Calculated properties

r²SCAN predicts that an added oxygen atom in amorphous Ti35Si22N43 (in one cell, at the most stable site, with nearby atoms Si 1.67, Si 1.70, Ti 2.27 Å away) (remark: a most stable site has a host atom moved to another place, and a lower one may have been missed; a learned potential made the glass) has a Bader charge of O of -1.65 e, a rough partial volume of O of 5.8 Å³ and a largest displacement of a host atom (one of N) of 3.10 Å.
r²SCAN on r²SCAN+rVV10 geometries gives an O atom (in C4H13HfO4; bonded to H, C and Hf) of reacted Hf(OMe)4 (turned into C4H13HfO4 (with H from the slab, on O)) on OSiMe3- and OH-terminated amorphous SiO2 (2.1 and 2.1 per nm², respectively) (coverage = 0.69/nm2) (remark: one small patch, and a learned potential made the glass; the surface is metastable, as it has a lower form; other products may be lower) a Bader charge of O (ground state) of -1.22 e, a Bader charge of O (with the core hole, counting its charge) of -0.77 e and an adsorbate's gain of Bader electrons with the core hole (which overstates the charge transfer) of 0.10.
r²SCAN on r²SCAN+rVV10 geometries gives an O atom (in CO; bonded to C) of reacted CO (inserted into a surface Ge-Si bond) on Si0.5Ge0.5(100) with all dimers as OH–Si–Ge–H, alternating in orientation along the row (coverage = 0.82/nm2) (remark: one random arrangement of the alloy; other products may be lower) a Bader charge of O (ground state) of -1.13 e.
r²SCAN predicts that a silicon-for-aluminum substitution neighboring an oxygen monovacancy in rhombohedral perovskite lanthanum aluminium oxide (defect charge of +1) has a Bader charge of O (mean over 2 atoms 3.3 Å from the defect's centre) of -1.58 e, a Bader charge of O (mean over 2 atoms 3.4 Å from the defect's centre) of -1.58 e, a Bader charge of La (one atom 3.9 Å from the defect's centre) of 2.16 e and a Bader charge of Al (one atom 4.7 Å from the defect's centre) of 2.52 e.
r²SCAN on r²SCAN+rVV10 geometries predicts that an O atom (bonded to H and C) of intact adsorbed HCOOH on clean GaAs(110) surface (coverage = 0.74/nm2) has a Bader charge of O (ground state) of -1.19 e.
r²SCAN predicts that an indium-for-gallium substitution neighboring an indium-for-gallium substitution in beta-gallium sesquioxide (charge 0, on the Ga site with 6 O at 1.94 to 2.07 Å, atom: O with 2 Ga at 1.86 to 2.06 Å and 2 In at 2.16 to 2.20 Å, 2.2 Å from the defect) has a Bader charge of O (ground state) of -1.31 e and a change in the Bader charge of O (from the perfect crystal) of 0.00 e.
r²SCAN gives Ti on Zr's site next to a vacancy of O in monoclinic ZrO2 (P21/c) (charge +2, on the O site with 3 Zr at 2.05 to 2.16 Å) a Bader charge of O (one atom 3.0 Å from the defect's centre) of -1.30 e, a Bader charge of O (one atom 3.2 Å from the defect's centre) of -1.31 e, a Bader charge of O (mean over 2 atoms 3.3 Å from the defect's centre, the lower in value of 2 sorts there) of -1.37 e, a Bader charge of O (one atom 3.3 Å from the defect's centre, the higher in value of 2 sorts there) of -1.31 e, a Bader charge of Zr (one atom 3.3 Å from the defect's centre) of 2.63 e and a Bader charge of Zr (mean over 2 atoms 3.8 Å from the defect's centre) of 2.67 e.
r²SCAN predicts that a boron-for-magnesium substitution neighboring an oxygen monovacancy in rocksalt magnesium monoxide (defect charge of +3) has a Bader charge of O (mean over 2 atoms 1.7 Å from the defect's centre) of -1.67 e, a Bader charge of Mg (mean over 2 atoms 2.4 Å from the defect's centre) of 1.65 e, a Bader charge of O (mean over 3 atoms 2.6 Å from the defect's centre) of -1.64 e, a Bader charge of O (one atom 2.8 Å from the defect's centre) of -1.66 e, a Bader charge of Mg (mean over 3 atoms 2.9 Å from the defect's centre) of 1.65 e and a Bader charge of O (one atom 3.2 Å from the defect's centre) of -1.66 e.
r²SCAN predicts that a fluorine-for-oxygen substitution neighboring an yttrium-for-germanium substitution in alpha-quartz germanium(IV) oxide (P3_121) (defect charge of 0) has a Bader charge of O (one atom 3.2 Å from the defect's centre) of -1.27 e, a Bader charge of O (mean over 2 atoms 3.4 Å from the defect's centre) of -1.25 e, a Bader charge of O (mean over 2 atoms 3.6 Å from the defect's centre) of -1.25 e, a Bader charge of Ge (one atom 3.6 Å from the defect's centre) of 2.48 e, a Bader charge of Ge (mean over 2 atoms 4.0 Å from the defect's centre) of 2.50 e and a Bader charge of Ge (one atom 4.2 Å from the defect's centre) of 2.49 e.
r²SCAN on r²SCAN+rVV10 geometries predicts that a surface O atom (bonded to H and 3 Y; 0.2 Å above the adsorbate-free surface's top heavy atom) beside reacted EtSH (split into C2H5S (on Y) and H (on O)) on bare bixbyite Y2O3(111) (coverage 0.52 per nm²) (remark: other products may be lower) has a Bader charge of O (ground state) of -1.43 e and a Bader charge of O (with the core hole, counting its charge) of -0.86 e.
r²SCAN on r²SCAN+rVV10 geometries gives a surface O atom (bonded to 3 In; accepting an H bond from N; 0.5 Å below the adsorbate-free surface's top heavy atom) beside reacted Hf(NMe2)4 (turned into C8H25HfN4 (with H from the slab, on In and O)) on bixbyite-phase In2O3(111) after hydroxylation, with 3.4 OH/nm² in bridging positions (coverage = 0.56/nm2) (remark: other products may be lower) a Bader charge of O (ground state) of -1.26 e and a Bader charge of O (with the core hole, counting its charge) of -0.80 e.
r²SCAN on r²SCAN+rVV10 geometries predicts that an O atom (bonded to C, and to Hf of the surface) of intact adsorbed dicobalt hexacarbonyl tert-butylacetylene on fluorinated monoclinic HfO2(-111) surface (18.3 F/nm²) (coverage = 0.76/nm2) (remark: the surface is metastable, as it has a lower form; a bond of the surface opens) has a Bader charge of O (ground state) of -1.24 e.
r²SCAN on r²SCAN+rVV10 geometries predicts that a surface O atom (bonded to 3 La, and to Si of the adsorbate; 0.1 Å below the adsorbate-free surface's top heavy atom) beside reacted SiH2I2 (split into H2ISi (on O) and I (on La)) on hexagonal La2O3(0001) hydroxylated to 10.0 OH groups/nm² (coverage = 0.83/nm2) (remark: one of several forms of this termination; the surface is metastable, as it has a lower form; other products may be lower; a little less sure, as it converged slowly) has a Bader charge of O (with the core hole, counting its charge) of -0.90 e.